Computed values

α-NaAlO2 in R-3m, rhombohedral, neutral O vacancy, under +1.2% of biaxial strain in the (0001) plane (on the ordered crystal's own axes), 28-atom cell, from the pure elements by DFT-PBE → defect formation energy 6.5 eV
GeGaSbTe4 in R3m, rhombohedral by rev-vdW-DF2 → DOS within ~0.2 eV of EF 0.414 states/eV per atom
Lu2TaNbO8 in P2, monoclinic, N replacing O (site 1 of 4), 1 in 16 by DFT (r2SCAN) → lattice constant a 5.024 Å, b-axis lattice constant 5.393 Å, c 5.299 Å, mean nearest-neighbor distance dNN of the dopant site 1.990 Å, volume change per atom 0.647 %
Ga6As5Sb in P1, triclinic, neutral Sb-on-As antisite defect (site 3 of 5), 24-atom cell, from the pure elements by DFT-PBEsol → defect formation energy 0.5 eV